DFT results

r2SCAN+rVV10 predicts that the reaction Ge-Se + NH3 → Ge-NH2 + H-Se of one molecule with one Ge-Se bond in amorphous-phase GeSe2 (at one 2.38 Å bond picked as typical, with the attacked Ge bonded to 4 Se, and the leaving Se to 2 Ge at an angle of 80° to the bond, in the product) (remark: a learned potential made the glass) has a q_Bader(attacked Ge) of 1.31 e, a Bader effective charge of the departing Se atom of -0.12 e, a Bader charge on the N atom of the molecule of -1.32 e and a net Bader charge on the transferring H of -0.05 e. r2SCAN+rVV10 predicts that the reaction Ge-Ge + CH3OH → Ge-OCH3 + H-Ge of one molecule with one Ge-Ge bond in amorphous-phase GeSe (at one 2.55 Å bond picked for a low transition state, with the attacked Ge bonded to 1 Se and 3 Ge, and the leaving Ge to 3 Se and 1 Ge at angles of 110°, 110° and 127° to the bond, with the molecule beside it, before it reacts) (remark: a learned potential made the glass; other bonds change too) has a q_Bader(attacked Ge) of 0.28 e, a Bader effective charge of the departing Ge atom of 0.87 e, a Bader charge on the O atom of the molecule of -1.22 e and a net Bader charge on the transferring H of 0.60 e. r2SCAN+rVV10 gives the reaction Ge-S + H2S → Ge-SH + H-S of one molecule with one Ge-S bond in amorphous-phase GeS2 (at one 2.14 Å bond picked for a low transition state, with the attacked Ge bonded to 3 S, and the leaving S to 2 Ge at an angle of 100° to the bond, before the molecule comes) (remark: a learned potential made the glass) a q_Bader(attacked Ge) of 1.31 e and a Bader effective charge of the departing S atom of -0.66 e.